Simulation summary

Task: estimate the r2SCAN ΔSCF result for the nearest metal to an H on metal at interstitial H (charge -1) in non-crystalline In–Ga–Zn oxide with [In]:[Ga]:[Zn] = 2:1:3 (remark: not checked against measurements; a learned potential made the glass; some sites include a lasting rearrangement of the glass; most sites probably have a lower form).
Answer: 1σ of the Ga 2p CLS (N = 5 sites with Ga as that atom) 0.27 eV and 1σ of the In 3d CLS (N = 6 sites with In as that atom) 0.12 eV

Task: estimate the HSE06 ΔSCF on r2SCAN geometries result for the metal atom (of those within 4 Å) whose 1s level changes most at interstitial H (charge +1) in non-crystalline In–Ga–Zn oxide with [In]:[Ga]:[Zn] = 3:1:1 (remark: not checked against measurements; a learned potential made the glass).
Answer: 1σ of the Ga 2p CLS (N = 4 sites with Ga as that atom) 0.16 eV

Task: estimate the HSE06 ΔSCF on r2SCAN geometries result for the nearest metal to an H on metal at an O vacancy holding one H (charge -1; with two electrons trapped on metals) in non-crystalline In–Ga–Zn oxide with [In]:[Ga]:[Zn] = 1:4:1 (remark: not checked against measurements; a learned potential made the glass; some sites may ionize in a larger cell; some sites include a lasting rearrangement of the glass; most sites are probably less stable than at charge +1).
Answer: 1σ of the Ga 2p CLS (N = 19 sites with Ga as that atom) 0.32 eV and 1σ of the Zn 2p CLS (N = 6 sites with Zn as that atom) 0.41 eV

Q: What does LAK ΔSCF on r2SCAN geometries give for the metal atom (of those within 4 Å) whose 1s level changes most at interstitial H (charge +1) in InGaZnO₄ with an amorphous structure (remark: not checked against measurements; a learned potential made the glass; some sites include a lasting rearrangement of the glass)?
A: The 1σ of the Ga 2p CLS (N = 26 sites with Ga as that atom) is 0.24 eV and the 1σ of the In 3d CLS (N = 13 sites with In as that atom) is 0.33 eV.